DFT results

gas-phase reaction BMe2Ph → BMe2 + Ph by ωB97M(2)//PBE0-D3(BJ) (remark: not checked against measurements) → bond strength as the dissociation enthalpy at T = 298 K 494.1 kJ/mol
amorphous InGaZnO4 with a low mass density of 5.53 g cm⁻³, O atom (neighbours Ga at 1.84 Å (which has 3 O), Zn at 1.94 Å (4 O), Zn at 1.95 Å (4 O), Zn at 2.36 Å (5 O); 3.33 Å from the defect) at an O vacancy (charge 0; the missing O was bonded to 2 Ga and 3 Zn; nearest metals Zn at 1.7 Å, Ga at 1.7 Å, Ga at 2.3 Å, Zn at 2.4 Å and Zn at 2.5 Å) by HSE06 on r2SCAN geometries (remark: such values missed their lab check; a learned potential made the glass) → ¹⁷O quadrupolar coupling constant C_Q 3.42 MHz, quadrupolar asymmetry 0.69
gas-phase reaction P(OMe)3 → PH(OMe)2 + HCHO by transition-state theory on ωB97M-V//PBE0-D3(BJ) (remark: not checked against measurements) → log10(k∞/s⁻¹) at 200 °C -17.6, log10(k∞/s⁻¹) at 300 °C -12.3, log10(k∞/s⁻¹) at 400 °C -8.5
clean germanium (001) surface with a 2×1 reconstruction, reaction Si2H6(g) → SiH3* + SiH3* (dissociative adsorption; the two halves go to the two atoms of one dimer) at whichever two nearby dimer atoms give the lowest path (bare Ge and bare Ge), A = 2.56 nm² per surface cell by HSE06-D3(BJ)//r2SCAN+rVV10 (remark: r2SCAN+rVV10 missed its lab check on barriers; a lower path may exist) → E_a from the adsorbed state 1.05 eV, transition-state energy relative to the separated reactants 0.30 eV, backward reaction barrier 2.42 eV, max(E_j − E_i) over all states i and later states j of the reaction path 1.05 eV
the reaction RuO4* → RuO3* + O* on Ru(0001) precovered with 11.8 Si per nm², 1.02 nm² cell by rev-vdW-DF2 (remark: this method missed its lab check on clean surfaces' barriers; the layer has a lower arrangement that the search missed; the barrier may be too high, as the path starts above the reactants' lowest state; the saddle has no imaginary mode on a rigid slab; the surface itself rearranges; the layer rearranges into a lower form than its reference) → transition-state energy referenced to the vapour-phase reactant -8.25 eV
NO on γ-phase TiAl(110) with Al termination, in-plane cell area 1.37 nm² by optB88-vdW//rev-vdW-DF2 (remark: not checked against measurements; at best metastable in rev-vdW-DF2; a structure isn't fully relaxed) → average E_ads at 11.0 adsorbates/nm², negative for exothermic adsorption -2.81 eV
Si(100)-(2×1) surface made up of H–Si–Si–NH2 dimers with all NH2 groups on one side of the row, band of the antisymmetric Si-C stretch of CH3 bonded to Si (mixed with the rock of CH3 bonded to Si; 2 modes per cell) at the reacting site after the step N-H* + SiMe3(NMe2) → N-SiMe3* + HNMe2, in-plane cell area of 1.2 nm² by PBEsol (remark: not checked against measurements; the product may have lower forms) → absolute IR intensity A per cell (E-field perpendicular to the surface) 0.0 km/mol
α-Al2O3 (R-3c), Zr on Al's site, in the growth that favours it most, with chemical potentials relative to the elements of -0.87 eV for Zr and -0.49 eV for Al by r2SCAN with HSE06 band edges (remark: not checked against measurements) → formation energy at the VBM for charge state +1 -2.61 eV, formation energy at the VBM for charge state 0 3.65 eV, formation energy at the VBM for charge state -1 11.10 eV, formation energy at the VBM for charge state -2 19.26 eV, formation energy at the VBM for charge state -3 27.63 eV, defect formation energy E^f for a mid-gap Fermi level 1.44 eV
process e⁻ + RhH(PF3)2 → RhH(PF3)⁻ + PF3 (DEA, gas phase) by ωB97M-V//ωB97X-D3(BJ) (remark: not checked against measurements) → thermodynamic threshold energy at 0 K -0.04 eV
H/O/TiN(111) with a full O layer on the next-layer N sites and an H:O ratio of 1:3, H sitting on O, pyridine adsorbed, A = 0.93 nm² per cell by transition-state theory on optB88-vdW//r2SCAN+rVV10 (remark: not checked against measurements) → Arrhenius activation energy of molecular desorption at 250 °C 0.82 eV, log10 k_des (k_des in s⁻¹) for desorption of the intact molecule at 150 °C 6.6, log10 k_des (k_des in s⁻¹) for desorption of the intact molecule at 250 °C 8.5, log10 k_des (k_des in s⁻¹) for desorption of the intact molecule at 350 °C 9.8, log10 k_des (k_des in s⁻¹) for desorption of the intact molecule at 450 °C 10.7
Pca2_1 Hf0.5Zr0.5O2(001) ferroelectric capacitor with Ta(001) electrodes under short-circuit boundary conditions, 8 cation layers, ordered cation arrangement, mismatch taken up by straining the bcc Ta, abrupt interfaces, no domain walls, P = 0 taken at cubic fluorite by PBEsol on r2SCAN+rVV10 geometries (remark: not checked against measurements) → out-of-plane electric field E_z inside the film (negative if antiparallel to P) -1.8 MV/cm
ZnO, C on the O site (C_O), charge 0, spin 1, about C1 symmetry, nucleus: O with 4 Zn at 1.97 to 2.00 Å, 3.18 Å from the atom with the most spin, mean of 2 alike by r2SCAN on HSE06 geometries (remark: the sign means little, as η is near 1) → ¹⁷O quadrupole coupling constant 0.43 MHz
a Si dangling bond (backed by three O) near the interface of SiO2 on the polar faces of 4H-SiC, 4.6 Å into the amorphous SiO2 from interface 1, the Si face, (0001), of 4H-SiC against SiO2, total charge 0, reaction: Si-H + NH3 → Si-NH2 + H2 by r²SCAN (remark: one path at one site in one model; an end point may not be fully relaxed; not checked against measurements) → transition-state energy E_TS referenced to the isolated neutral passivated dangling bond and NH3(g) 1.87 eV, product-state energy referenced to the isolated neutral passivated defect and gaseous NH3 -0.49 eV
bare W(110), N,N-dimethylaniline adsorbed, 1.13 nm² cell by optB88-vdW//r2SCAN+rVV10 (remark: not checked against measurements) → molecular adsorption energy (negative if bound) -2.99 eV
Ti substituting for Si at the (112)[1-10] symmetric tilt grain boundary in C11b WSi2, substituting on the most compressed Si site, one solute atom per 0.82 nm² by r²SCAN (remark: not checked against measurements) → solute binding energy relative to a substitutional site in bulk WSi2, negative if bound -0.18 eV
low quartz (SiO2), H at an interstitial site (H_i), in the q = -1 charge state by r²SCAN (remark: such values missed their lab check) → initial-state ΔBE(O 1s) vs. defect-free crystal (single atom at r = 3.2 Å from defect center) -0.70 eV, initial-state ΔBE(O 1s) vs. defect-free crystal (single atom at r = 3.3 Å from defect center) -2.27 eV